Task: estimate the DD-PBE0 on HSE06 geometries result for a vacancy of C in 4H-SiC [P63mc] (4H polytype, charge -1, spin 1/2, on the quasi-cubic site of C, about Cs symmetry, nucleus: C with 4 Si at 1.86 to 1.89 Å, 3.73 Å from the atom with the most spin, mean of 2 alike).
Answer: isotropic ¹³C hyperfine coupling a 2.00 MHz, axial ¹³C hyperfine coupling b (A∥ = a + 2b) 1.05 MHz and net spin on the atom (in its Voronoi cell) 0.009 electrons